Simulation summary

Within MS2, Hf4N3 (I4/mmm, no. 139) (remark: doubtful: it includes the strain energy of another functional's geometry) is found to have a formation energy of -1.6 eV/atom.
NbInSn (Cmcm, no. 63) was studied in r²SCAN, where its formation energy equals 0.0 eV/atom.